Computed values

- α-cristobalite SiO$_2$(101) surface with a single-silanol density of 4.9 nm⁻², reaction O-HfCl3* + OH → O-HfCl2(OH)* + Cl (ligand's substitution by a radical; following O-H* + HfCl4 → O-HfCl3* + HCl; the grafted Hf is bonded to one O and one OH of the surface), 1.63 nm² surface cell: r2SCAN+rVV10 (remark: the saddle may be that of another motion) ΔE$_{ZPE}$ of the TS with respect to the separated reactants 0.10 eV
- OH-terminated amorphous InGaZnO$_4$ (6.9 OH/nm²), reaction O-SnBr3* + H2O → O-SnBr2(OH)* + HBr (co-reactant's ligand exchange; following O-H* + SnBr4 → O-SnBr3* + HBr; the grafted Sn is bonded to two O of the surface), 1.16 nm² surface cell: transition-state theory on ωB97M-V//r2SCAN+rVV10 (remark: r2SCAN+rVV10 missed its lab check on barriers; a lower path may exist; one patch of a glass that a learned potential made; the barrier may be largely the molecule's release from another site; the products lie above the transition state; the saddle may be that of another motion) log rate (base 10, s⁻¹ per free site) with the gas at 1 Torr as the initial state, at 200 °C -3.5, log rate (base 10, s⁻¹ per free site) with the gas at 1 Torr as the initial state, at 300 °C -2.3, log rate (base 10, s⁻¹ per free site) with the gas at 1 Torr as the initial state, at 400 °C -1.5, log10 of the rate coefficient in s⁻¹ for crossing the barrier out of the adsorbed state at 100 °C -6.7, log10 of the rate coefficient in s⁻¹ for crossing the barrier out of the adsorbed state at 200 °C -2.3, log10 of the rate coefficient in s⁻¹ for crossing the barrier out of the adsorbed state at 300 °C 0.6